When ordered AlAs0.75P0.25 (P-43m) is calculated with PBEsol+D3(BJ) (remark: doubtful), the static permittivity is 11.1.
When Si3GeO8 (C2) is calculated with PBEsol, the energy of formation is -2.48 eV/atom.
We ran rev-vdW-DF2 on neutral Se(Pb) (next to 1 S and 5 Se) in ordered PbS0.5Se0.5 (P4/nmm) (32-atom cell) and found that its mean outward shift of the defect site's first shell of neighbours is -0.002 Å and its largest shift of a host atom is 0.320 Å.
We ran revPBE on CuLaSbO (P4/nmm) and found that its volume is 21.5 Å³/atom.
When the (11-20) surface plane of ordered Cd0.5Hg0.5S (P3m1) (8.3 Å film) is calculated with PBEsol, the mean distance to the nearest neighbour is 2.478 Å, the distance between the film's outermost nuclei is 6.591 Å and the shortest distance between two atoms is 2.442 Å.
When the (11-20) surface plane of AlBN2 (R3m) (8.5 Å film) is calculated with rev-vdW-DF2, the ionization energy is 5.26 eV.
We ran BLYP on neutral Vac(Sc) (site 2 of 2) in Sc4YN5 (C2/m) (30-atom cell, from the pure elements) (remark: doubtful: it includes the strain energy of another functional's geometry) and found that its defect formation energy is 8.77 eV.
When TaRhO4 (I41md) is calculated with PBE (remark: doubtful: it includes the strain energy of another functional's geometry), the energy of formation is -1.88 eV/atom.
When the (100) surface plane of ordered PbSe0.75Te0.25 (C2/m) (7.1 Å film) is calculated with PBEsol, the mean distance to the nearest neighbour is 2.859 Å, the distance between the film's outermost nuclei is 6.605 Å and the shortest distance between two atoms is 2.692 Å.
When neutral Vac(Si) in SnMg2SiN4 (I-4) (40-atom cell) is calculated with PBEsol (remark: doubtful), the largest spin moment on one atom is 0.537 μB.
When ZnBe5Hg3Cd3S12 (P31m) is calculated with PET-OMat-S+D3(BJ) (machine-learned potential), the highest zone-centre vibration of the computed cell is 607.0 cm⁻¹ and the energy of mixing from CdHgZn2S4 and CdHgBe2S4 in the P3m1 structure is -0.291 meV/atom.
When neutral O(i) in PtTe2 (P-3m1) (27-atom cell, Te-rich) is calculated with PBE (remark: doubtful: it includes the strain energy of another functional's geometry), the defect formation energy is 0.36 eV.
We ran PBE on the (100) surface plane of SnTiSr2O6 (I4/m) (8.5 Å film) and found that its electron affinity is 3.68 eV.
When the (001) surface of rock-salt InN (Fm-3m) (9.3 Å film) is calculated with PBEsol (remark: doubtful), the work function is 4.31 eV.
When ScYO3 (R3c) is calculated with PBE (remark: doubtful), the energy of formation is -3.55 eV/atom.
We ran MACE-MPA-0 (machine-learned potential) on Ca4HfZr3S12 (Pm) and found that its transverse speed of sound in a polycrystal is 2.584 km/s and its elastic Debye temperature is 306.1 K.